Simulation summary

Task: estimate the DFT-r2SCAN result for a nearest-neighbor Sn_Si–V_Si pair in diamond cubic Si (most stable configuration of each charge state).
Answer: lowest principal value of the elastic dipole (positive if it expands the crystal) (charge -1, Fermi level at the valence band top) -19.8 eV, middle principal value of the elastic dipole (positive if it expands the crystal) (charge -1, Fermi level at the valence band top) -2.4 eV and highest principal value of the elastic dipole (positive if it expands the crystal) (charge -1, Fermi level at the valence band top) 2.4 eV

Q: What does DFT-r2SCAN give for Zr on Y's site in cubic Y2O3 (Ia-3) (in its lowest form at each charge) (remark: not checked against measurements)?
A: The lowest principal value of the elastic dipole (positive if it expands the crystal) (charge +1, Fermi level at the valence band top) is -7.6 eV, the middle principal value of the elastic dipole (positive if it expands the crystal) (charge +1, Fermi level at the valence band top) is -6.8 eV and the highest principal value of the elastic dipole (positive if it expands the crystal) (charge +1, Fermi level at the valence band top) is -5.5 eV.

Q: What does DFT-HSE06 give for a nearest-neighbor Li_Zn–V_O pair in wurtzite ZnO (most stable configuration of each charge state) (remark: not checked against measurements)?
A: The lowest principal value of the elastic dipole (positive if it expands the crystal) (charge -1, Fermi level at the valence band top) is -10.2 eV, the middle principal value of the elastic dipole (positive if it expands the crystal) (charge -1, Fermi level at the valence band top) is -9.7 eV and the highest principal value of the elastic dipole (positive if it expands the crystal) (charge -1, Fermi level at the valence band top) is -5.7 eV.

Q: What does DFT-r2SCAN give for a nearest-neighbor Ge_La–H_i pair in hexagonal La2O3 (most stable configuration of each charge state) (remark: not checked against measurements)?
A: The lowest principal value of the elastic dipole (positive if it expands the crystal) (charge +2, Fermi level at the valence band top) is -7.1 eV, the middle principal value of the elastic dipole (positive if it expands the crystal) (charge +2, Fermi level at the valence band top) is -4.9 eV and the highest principal value of the elastic dipole (positive if it expands the crystal) (charge +2, Fermi level at the valence band top) is 8.8 eV.

Task: estimate the DD-r²SCAN result for the point defect Ir_Hf in m-HfO2 (most stable configuration of each charge state) (remark: the spin is unsure; not checked against measurements).
Answer: lowest principal value of the elastic dipole (positive if it expands the crystal) (charge +1, Fermi level at the valence band top) -9.8 eV, middle principal value of the elastic dipole (positive if it expands the crystal) (charge +1, Fermi level at the valence band top) -8.9 eV and highest principal value of the elastic dipole (positive if it expands the crystal) (charge +1, Fermi level at the valence band top) -4.7 eV

Q: What does DFT-HSE06 give for the point defect Mg_Si in β-Si3N4 (most stable configuration of each charge state) (remark: not checked against measurements)?
A: The lowest principal value of the elastic dipole (positive if it expands the crystal) (charge -2, Fermi level at the valence band top) is 11.5 eV, the middle principal value of the elastic dipole (positive if it expands the crystal) (charge -2, Fermi level at the valence band top) is 17.7 eV and the highest principal value of the elastic dipole (positive if it expands the crystal) (charge -2, Fermi level at the valence band top) is 19.8 eV.

Q: What does DFT-r2SCAN give for B on Si's site next to interstitial H in α-quartz SiO2 (P3221) (in its lowest form at each charge) (remark: not checked against measurements)?
A: The lowest principal value of the elastic dipole (positive if it expands the crystal) (charge 0) is -3.5 eV, the middle principal value of the elastic dipole (positive if it expands the crystal) (charge 0) is -2.7 eV and the highest principal value of the elastic dipole (positive if it expands the crystal) (charge 0) is 2.9 eV.

Task: estimate the DFT-HSE06 result for interstitial Co in 3C-SiC (F-43m) (in the lowest form on its migration path) (remark: not checked against measurements).
Answer: lowest principal value of the elastic dipole (positive if it expands the crystal) (charge 0) 11.5 eV, middle principal value of the elastic dipole (positive if it expands the crystal) (charge 0) 12.0 eV and highest principal value of the elastic dipole (positive if it expands the crystal) (charge 0) 13.7 eV

Q: What does DFT-HSE06 give for the point defect Ir_Zr in monoclinic ZrO2 (No. 14) (most stable configuration of each charge state) (remark: not checked against measurements)?
A: The lowest principal value of the elastic dipole (positive if it expands the crystal) (charge -1, Fermi level at the valence band top) is -7.5 eV, the middle principal value of the elastic dipole (positive if it expands the crystal) (charge -1, Fermi level at the valence band top) is -1.3 eV and the highest principal value of the elastic dipole (positive if it expands the crystal) (charge -1, Fermi level at the valence band top) is 5.4 eV.

Q: What does DFT-HSE06 give for a nearest-neighbor Sn_In–V_In pair in monoclinic ZnGaInO4 (No. 10) (ordered-cation model, ground-state structure for each q) (remark: not checked against measurements)?
A: The lowest principal value of the elastic dipole (positive if it expands the crystal) (charge -2, Fermi level at the valence band top) is -3.5 eV, the middle principal value of the elastic dipole (positive if it expands the crystal) (charge -2, Fermi level at the valence band top) is -1.1 eV and the highest principal value of the elastic dipole (positive if it expands the crystal) (charge -2, Fermi level at the valence band top) is 0.0 eV.

Task: estimate the DFT-HSE06 result for Zn on Ga's site next to a vacancy of Ga in beta-Ga2O3 (C2/m) (in the lowest form on its migration path) (remark: the pair may not be bound; a rival form or path lies close; not checked against measurements).
Answer: lowest principal value of the elastic dipole (positive if it expands the crystal) (charge -4, Fermi level at the valence band top) 2.3 eV, middle principal value of the elastic dipole (positive if it expands the crystal) (charge -4, Fermi level at the valence band top) 12.8 eV and highest principal value of the elastic dipole (positive if it expands the crystal) (charge -4, Fermi level at the valence band top) 15.4 eV

Task: estimate the DD-r²SCAN result for W on Hf's site next to a vacancy of Zr in HfZrO4 (Pc) (an ordered alloy, in its lowest form at each charge) (remark: the supercell may bias an open shell's anisotropy; not checked against measurements).
Answer: lowest principal value of the elastic dipole (positive if it expands the crystal) (charge -4, Fermi level at the valence band top) 0.9 eV, middle principal value of the elastic dipole (positive if it expands the crystal) (charge -4, Fermi level at the valence band top) 15.9 eV and highest principal value of the elastic dipole (positive if it expands the crystal) (charge -4, Fermi level at the valence band top) 17.9 eV

Q: What does HSEsol give for the point defect V_Mg in B1 MgO (most stable configuration of each charge state) (remark: the supercell may bias an open shell's anisotropy; not checked against measurements)?
A: The lowest principal value of the elastic dipole (positive if it expands the crystal) (charge -1, Fermi level at the valence band top) is 1.5 eV, the middle principal value of the elastic dipole (positive if it expands the crystal) (charge -1, Fermi level at the valence band top) is 3.2 eV and the highest principal value of the elastic dipole (positive if it expands the crystal) (charge -1, Fermi level at the valence band top) is 3.2 eV.

Task: estimate the DD-r²SCAN result for the point defect V_Ga in wurtzite GaN (No. 186) (most stable configuration of each charge state) (remark: the spin is unsure; not checked against measurements).
Answer: lowest principal value of the elastic dipole (positive if it expands the crystal) (charge 0) 3.5 eV, middle principal value of the elastic dipole (positive if it expands the crystal) (charge 0) 3.5 eV and highest principal value of the elastic dipole (positive if it expands the crystal) (charge 0) 3.6 eV

Task: estimate the DD-r²SCAN result for Zr on Al's site in wurtzite AlN (P63mc) (in its lowest form at each charge) (remark: not checked against measurements).
Answer: lowest principal value of the elastic dipole (positive if it expands the crystal) (charge -1, Fermi level at the valence band top) 3.9 eV, middle principal value of the elastic dipole (positive if it expands the crystal) (charge -1, Fermi level at the valence band top) 22.5 eV and highest principal value of the elastic dipole (positive if it expands the crystal) (charge -1, Fermi level at the valence band top) 22.5 eV

Task: estimate the DD-r²SCAN result for the point defect N_i in diamond (C) (most stable configuration of each charge state).
Answer: lowest principal value of the elastic dipole (positive if it expands the crystal) (charge -1, Fermi level at the valence band top) 8.7 eV, middle principal value of the elastic dipole (positive if it expands the crystal) (charge -1, Fermi level at the valence band top) 13.3 eV and highest principal value of the elastic dipole (positive if it expands the crystal) (charge -1, Fermi level at the valence band top) 66.4 eV